1. Ti$_4$GeC$_2$Sb (P$\bar{6}$m2): r²SCAN real part ε$_1$ of the complex permittivity for 633 nm light 1.6, ε$_2$ at 633 nm 16
2. Y$_2$Cu$_4$AuGa$_3$ (P$\bar{4}$m2): r²SCAN real part ε$_1$ of the complex permittivity for 633 nm light -12, ε$_2$ at 633 nm 6.9
3. BaLa$_4$Te$_5$ (C2/m): r²SCAN+rVV10 real part ε$_1$ of the complex permittivity for 633 nm light 0.74, ε$_2$ at 633 nm 3.6
4. Sc2Mo3Si4 (P21/c): r²SCAN real part ε$_1$ of the complex permittivity for 633 nm light 5.0, ε$_2$ at 633 nm 21
5. Y5Ru4Pt (P4/mmm): r²SCAN real part ε$_1$ of the complex permittivity for 633 nm light -3.6, ε$_2$ at 633 nm 13
6. LaPd6Cu6 (Immm): r²SCAN real part ε$_1$ of the complex permittivity for 633 nm light -4.5, ε$_2$ at 633 nm 19
7. Ba$_2$Au$_3$InSb$_4$ (P$\bar{4}$m2): r²SCAN+rVV10 real part ε$_1$ of the complex permittivity for 633 nm light 2.9, ε$_2$ at 633 nm 15
8. CaAg$_4$Au (F$\bar{4}$3m): r²SCAN real part ε$_1$ of the complex permittivity for 633 nm light -13, ε$_2$ at 633 nm 10
9. LaNiCuGaSn (P4/nmm): r²SCAN real part ε$_1$ of the complex permittivity for 633 nm light -3.0, ε$_2$ at 633 nm 12
10. NbMo (Pm$\bar{3}$m): r²SCAN real part ε$_1$ of the complex permittivity for 633 nm light -3.3, ε$_2$ at 633 nm 20
11. Sn$_3$IrS$_8$ (C2/m): r²SCAN+rVV10 real part ε$_1$ of the complex permittivity for 633 nm light 9.4, ε$_2$ at 633 nm 0.82
12. Sr$_8$Rh$_5$ (Pm$\bar{3}$m): r²SCAN real part ε$_1$ of the complex permittivity for 633 nm light -5.6, ε$_2$ at 633 nm 12
13. ZrNi2Pt (P4/mmm): r²SCAN real part ε$_1$ of the complex permittivity for 633 nm light 15, ε$_2$ at 633 nm 45
14. Ca$_3$AuAl$_3$Sn$_2$ (P$\bar{6}$2m): r²SCAN real part ε$_1$ of the complex permittivity for 633 nm light 4.0, ε$_2$ at 633 nm 31
15. AsP (P3m1): r²SCAN+rVV10 real part ε$_1$ of the complex permittivity for 633 nm light 14, ε$_2$ at 633 nm 3.1
16. Mg$_6$Rh$_2$Pt (P4$_2$/mnm): r²SCAN real part ε$_1$ of the complex permittivity for 633 nm light -5.7, ε$_2$ at 633 nm 13